According to r2SCAN meta-GGA, NpSi3 (Pm-3m) has a net spin moment of 0.00 μB/atom. At the DFT (PBE) level, the (110) surface of YAc3 (Pm-3m) shows a surface energy of 0.75 J/m^2. At the r²SCAN+rVV10 level, the (112) surface of CsRu$_2$P$_2$ (No. 123) shows a surface energy of 0.41 J/m^2. At the DFT (PBEsol) level, the Co$_2$ film on platinum with a capping layer of Rh$_3$ shows a strain energy per unit area of the magnetic layer and its cap of 2.08 J/m^2. According to DFT (PBE), Cu Σ5(210) grain boundary with two B atoms has an E$_{GB}$ of -0.579 J/m^2, a work of separation (WoS) of 2.73 J/m^2, a weakest-bound solute segregation energy of -1.42 eV and a GB expansion of 0.564 Å. According to HSE06 with charged-cell correction, WSe$_2$:Nb ([Nb] = 10^20.6 cm⁻³, growth temperature 1000 °C, anion share 0.75) has an acceptor level E$_A$ of 0.139 eV. At the r2SCAN meta-GGA level, Ba$_3$CaNd$_8$Pd$_4$O$_{20}$ (No. 79) shows a density ρ of 7.26 g cm⁻³ and a decomposition energy ΔE$_d$ (compound minus competing phases) of 34 meV per atom. According to HSE06 defect energies in mass action, InSe:Cd ([Cd] = 10^17.5 cm⁻³, growth temperature 600 °C, anion share 0) has a base-10 logarithm of the hole concentration per cm³ of 1.253 and a log₁₀ of the charge carried by compensating defects in e per cm³ of 17.74. At the r2SCAN meta-GGA level, the (001) surface of ThNF (No. 62) shows a surface energy of 1.05 J/m^2. According to r²SCAN+rVV10, the (110) surface of TiRhAs (No. 62) has a surface energy of 2.10 J/m^2. Experimentally, Rh2MnGe (Fm-3m) has a saturation moment per atom of 1.16 μB (L2_1 Heusler). According to r2SCAN meta-GGA, L21 Rh$_2$MnGe has a net spin moment of 1.25 μB/atom. At the r2SCAN meta-GGA level, the (0001) surface of Ga$_4$Te (No. 164) shows a workfunction of 4.59 eV. According to r2SCAN meta-GGA, RbAs$_4$O$_6$I (No. 191) has an electronic part of the relative permittivity at the r²SCAN level of 4.08. According to VASP (PBE, one k-point), O in 2 µm of silicon, doped to 8e15 cm⁻³ has a first level above the VBM of 0.726 eV, an E$_{CBM}$ − E(last level) of 0.429 eV and a log10 of the dark current density of -17.4 A/cm². According to DFT (PBE), the (10-1) surface of ThNi (P21/m) (no spin) has a surface energy of 1.18 J/m^2. At the DFT (PBE) level, ScMg2 (P-3m1) shows a heat of formation of 0.00 eV atom⁻¹.